DFT results

orthorhombic Ni5Al3 (space group Cmmm), Al-rich by 0.2 at.%, lattice parameter a smaller than b; PBEsol + transition-state theory with r²SCAN vibrations (remark: the same calculation in r2SCAN missed its lab check on diffusion in compounds; a lower path may exist); diffusion activation energy Q of Ni along [010] for net transport, not tracer diffusion, at 300 °C: 2.24 eV; base-10 logarithm of the net-transport diffusion coefficient of nickel along [010], as distinct from its tracer value, in cm²/s at 100 °C: -32.6; base-10 logarithm of the net-transport diffusion coefficient of nickel along [010], as distinct from its tracer value, in cm²/s at 300 °C: -22.0; base-10 logarithm of the net-transport diffusion coefficient of nickel along [010], as distinct from its tracer value, in cm²/s at 400 °C: -19.1
NiSi2 (space group Fm-3m), 0.2 at.% excess Si; RPBE + transition-state theory with r²SCAN vibrations (remark: the same calculation in r2SCAN missed its lab check on diffusion in compounds; which defect holds an off-stoichiometry is unsure; leaves out a mechanism that could be faster); Arrhenius activation energy of the Ni net-transport diffusion coefficient (not the tracer one) at 300 °C: 1.95 eV; log10 D_Ni (cm²/s) at 100 °C, net transport, not tracer: -28.5; log10 D_Ni (cm²/s) at 300 °C, net transport, not tracer: -19.2; log10 D_Ni (cm²/s) at 400 °C, net transport, not tracer: -16.7
orthorhombic Al3Ni (space group Pnma), 0.2 at% Al above stoichiometry; PBEsol + transition-state theory with r²SCAN vibrations (remark: the same calculation in r2SCAN missed its lab check on diffusion in compounds; leaves out a mechanism that could be faster; a lower path may exist); activation energy for net-transport (non-tracer) diffusion of Ni along the c axis at 300 °C: 2.61 eV; log10 of the mass-transport (non-tracer) diffusion coefficient of Ni along the c axis in cm²/s at 100 °C: -37.5; log10 of the mass-transport (non-tracer) diffusion coefficient of Ni along the c axis in cm²/s at 300 °C: -25.1; log10 of the mass-transport (non-tracer) diffusion coefficient of Ni along the c axis in cm²/s at 400 °C: -21.7
orthorhombic nickel monosilicide (NiSi) (space group Pnma), stoichiometric composition; PBEsol + transition-state theory with r²SCAN vibrations (remark: the same calculation in r2SCAN missed its lab check on diffusion in compounds; a lower path may exist); diffusion activation energy Q of Ni along [010] for net transport, not tracer diffusion, at 300 °C: 3.30 eV; base-10 logarithm of the net-transport diffusion coefficient of nickel along [010], as distinct from its tracer value, in cm²/s at 100 °C: -44.0; base-10 logarithm of the net-transport diffusion coefficient of nickel along [010], as distinct from its tracer value, in cm²/s at 300 °C: -28.5; base-10 logarithm of the net-transport diffusion coefficient of nickel along [010], as distinct from its tracer value, in cm²/s at 400 °C: -24.1
orthorhombic dinickel silicide (Ni2Si) (space group Pnma), 0.2 at% Si above stoichiometry; RPBE + transition-state theory with r²SCAN vibrations (remark: the same calculation in r2SCAN missed its lab check on diffusion in compounds; a lower path may exist); activation energy for net-transport (non-tracer) diffusion of Ni along the c axis at 300 °C: 0.99 eV; log10 of the mass-transport (non-tracer) diffusion coefficient of Ni along the c axis in cm²/s at 100 °C: -17.3; log10 of the mass-transport (non-tracer) diffusion coefficient of Ni along the c axis in cm²/s at 300 °C: -12.5; log10 of the mass-transport (non-tracer) diffusion coefficient of Ni along the c axis in cm²/s at 400 °C: -11.2